DFT results

[r2SCAN+rVV10] CsLa2Ag3S5 (Cmcm): formation energy from the elements = -1.46 eV atom⁻¹
[DFT (r2SCAN)] La5RuSi2 (Pbam): formation energy from the elements = -0.60 eV atom⁻¹
[r2SCAN+rVV10] Cs3GaBr4 (Pmn21): formation energy from the elements = -1.62 eV atom⁻¹
[r2SCAN+U+rVV10] triclinic C₁₂H₁₈Co₃N₄O₁₈ (P1̄): formation energy from the elements = -0.87 eV atom⁻¹
[DFT (r2SCAN)] cubic PdAg₃ (Pm3̄m): formation energy from the elements = -0.07 eV atom⁻¹
[r2SCAN+U] W10O29 (P2/m): formation energy from the elements = -2.18 eV atom⁻¹; vs expt.: formation enthalpy -16200 kJ/mol for W20O58 (monoclinic)
[DFT (r2SCAN)] Co4Ge5 (P-4c2): formation energy from the elements = -0.02 eV atom⁻¹
[DFT (r2SCAN)] NdCu9Sn4 (I4/mcm): formation energy from the elements = -0.16 eV atom⁻¹
[DFT (r2SCAN)] Cs7Nb(SO4)6 (R-3): formation energy from the elements = -1.96 eV atom⁻¹
[r2SCAN+U] Ba2MnTiO6 (R-3m): formation energy from the elements = -2.96 eV atom⁻¹
[DFT (r2SCAN)] Fr3AlH6 (Fm-3m): formation energy from the elements = -0.26 eV atom⁻¹
[DFT (r2SCAN)] rhombohedral CaPd₂Sn (R3̄m): formation energy from the elements = -0.73 eV atom⁻¹
[DFT (r2SCAN)] tetragonal BaNiIrAs₂ (I4̄m2): formation energy from the elements = -0.71 eV atom⁻¹
[r2SCAN+rVV10] triclinic C₁₆H₁₂ClFO₂S (P1̄): formation energy from the elements = -0.16 eV atom⁻¹
[r2SCAN+rVV10] monoclinic Ni₃RhTe₈ (C2/m): formation energy from the elements = -0.30 eV atom⁻¹
[r2SCAN+rVV10] hexagonal Sr₃SbN (P6₃/mmc): formation energy from the elements = -1.14 eV atom⁻¹